Formula & Space group & Functional & Remark & Energy of mixing from Ca3SbBr3 and Ca3SbCl3 in the Pm-3m structure [meV/atom] \\
\hline
Ca3SbBr2Cl & #123 & DFT (LDA) & doubtful: it includes the strain energy of another functional's geometry & 2.817 \\